Calculated properties

compound & case & method & remark & result \\
\hline
AlN (amorphous) & reaction Al-N + HBr → Al-Br + H-N of one molecule with one Al-N bond, at one 2.06 Å bond picked as typical, with the attacked Al bonded to 4 N, and the leaving N to 5 Al at angles of 90°, 96°, 110° and 154° to the bond & r2SCAN+rVV10 & this method missed its lab check on reaction energies; a learned potential made the glass; other bonds change too; the search is unsure in glasses with a metal; the molecule falls apart with no barrier; the attacked bond doesn't fully break; includes a lasting rearrangement of the glass & energy of the product minus that of the free molecule plus the empty glass 3.49 eV \\
gas-phase ion-pair formation e⁻ + RuCp(allyl) → RuCp⁺ + allyl⁻ + e⁻ & - & ωB97M-V//ωB97X-D3(BJ) & not checked against measurements & reaction threshold energy from thermochemistry at 0 K 9.04 eV \\
(Ca, Si)-codoped w-GaN with Ca on 12.5% and Si on 12.5% of cation sites & cell and ions relaxed to zero stress, single Ga$_{36}$Ca$_{6}$Si$_{6}$N$_{48}$ SQS cell & r2SCAN+rVV10 & - & mean atomic charge of Ga from Bader analysis 1.65 e; mean atomic charge of Si from Bader analysis 3.13 e; mean atomic charge of Ca from Bader analysis 1.44 e; mean atomic charge of N from Bader analysis -1.81 e \\
amorphous Al$_{2}$O$_{3}$ film on amorphous Si$_{3}$N$_{4}$ & Si atom (bonded to 3 O at 1.61 to 1.72 Å and 1 N at 1.62 Å; 0.6 Å into the amorphous Si3N4 from the interface) in a stack & PBEsol ΔSCF on HSE06 geometries & atoms' shifts narrowly missed their lab check; one small model of the interface; the frozen core made Si's shifts 12% too large in test molecules & E$_{B}$ − ⟨E$_{B}$⟩ for Si 2p (average taken inside the amorphous Si$_{3}$N$_{4}$) 1.87 eV; initial-state (IS) term of the Si 2p core-level shift (CLS) with the mean line inside the amorphous Si$_{3}$N$_{4}$ taken as zero 1.48 eV; total minus initial-state Si 2p core-level shift (both relative to the mean line inside the amorphous Si$_{3}$N$_{4}$) 0.39 eV \\
NH2NH adsorbed on Ru(0001) precovered with 1.3 dmbd per nm² & 1.59 nm² cell, dmbd: 2,3-dimethylbutadiene & rev-vdW-DF2 & - & net adsorbate charge (Bader partitioning of the electron density) -0.30 e; change in work function due to adsorption -0.37 eV; highest harmonic wavenumber of the adsorbate 3353 cm^-1 \\
SiGe (F-43m) with P on 0.926% of the Si sites (2.2×10²⁰ cm⁻³) & ordered alloy, periodic array of neutral dopants, at the undoped r2SCAN lattice, no spin-orbit coupling & r2SCAN meta-GGA & the same calculation in HSE06 missed its lab check & calculated ΔE$_{g}$ on doping (host-like band edges) -0.007 eV \\
aq. reaction producing CH$_{3}$COOH + GeH$_{2}$(OH)(OSiH$_{3}$) from CH$_{3}$C(O)OOH + GeH$_{2}$(OH)(SiH$_{3}$) & undissociated species, c = 1 mol/L, pure H2O as implicit solvent only & r2SCAN-D4/SMD//B3LYP-D4 & checked against only a few measurements & free energy of reaction ΔG$_{r}$ (T = 25 °C) -436.2 kJ/mol \\
Ne + Ne system (two neutral atoms in free space) & pair potential normalized to the Coulomb repulsion of the bare nuclei, lowest electronic state obtained & scalar-relativistic r2SCAN & this method missed its lab check on noble gases' repulsion below 80 eV & ratio of the interatomic potential to the unscreened nuclear Coulomb repulsion at 2.4 Å 4.9e-05; ratio of the interatomic potential to the unscreened nuclear Coulomb repulsion at 2.6 Å 2.88e-06 \\